Computed values

Ag2HgGeSe2S2 [C2] by strained cells' stresses (r²SCAN) → longitudinal modulus used as AMSET input 67 GPa